Calculated properties

HfSnS4 (P-3m1) | r2SCAN meta-GGA | electron effective mass: 0.47 m_e
trigonal B2NP (P3m1) | RPBE | electron effective mass: 0.42 m_e
Ga4SeS3, 2D sheet, uniaxially strained in-plane by -1.6%, normal to a shortest lattice vector | r2SCAN meta-GGA | electron effective mass: 0.32 m_e
monoclinic YSc2InN4 (Cm), +0.5% [100] uniaxial strain | DFT (PBEsol) (remark: doubtful) | electron effective mass: 0.41 m_e
monoclinic YGaAl2O6 (Cm) | RPBE | electron effective mass: 0.38 m_e
monoclinic TiSnPt2S8 (C2/m) | GFN1-xTB (tight binding) (remark: doubtful: it relaxed to a cell whose proportions differ from the given one's by over 8%) | electron effective mass: 0.92 m_e
rhombohedral In2Ga2AlN5 (R3m) | DFT (PBEsol) | electron effective mass: 0.09 m_e
WSSe, sheet, +4% uniaxial strain along a shortest lattice vector | DFT (PBEsol) | electron effective mass: 0.29 m_e
trigonal InAl7N8 (P3m1), at the lattice parameters of GaAl7N8 | DFT (PBE) | electron effective mass: 0.55 m_e
CaMg2Bi2 (P-3m1), +1% biaxial strain in the (0001) plane, other dimensions held | DFT (PBEsol) | electron effective mass: 0.03 m_e
calcite CaCO3, biaxially strained by +0.8% in the (0001) plane | DFT (PBEsol) | electron effective mass: 1.74 m_e
WMoSe2Te2 (P-6m2), +1.5% biaxial strain in the (0001) plane, other dimensions held | DFT-LDA (remark: doubtful: the gap is so narrow that the bands may be inverted) | electron effective mass: 0.64 m_e
tetragonal BiOBr, +1.5% [100] uniaxial strain | r2SCAN+D4 | electron effective mass: 0.36 m_e
Lu2Mn2O7 (Fd-3m) | r2SCAN+rVV10 | electron effective mass: 0.99 m_e
tetragonal MgZnSnSe4 (I-4), strained +0.75% in shear between [001] and [100] | DFT (PBEsol) | electron effective mass: 0.16 m_e
orthorhombic PbGeSSe (Pmn2_1), strained +1.5% in shear between [001] and [100] | DFT (PBEsol) | electron effective mass: 0.16 m_e